Calculated properties

We ran r2SCAN on Cs₂ZnCl₂F₃ [No. 65] and found that its density of states within about 0.4 eV of the Fermi energy is 0.335 states/eV per atom and its ω_max(Γ) of the simulation cell is 488.9 cm-1.
We ran r²SCAN+D3(BJ) on NbTe₂Br₂ [No. 2] (+3% (001) biaxial strain) and found that its calculated energy band gap is 0.58 eV.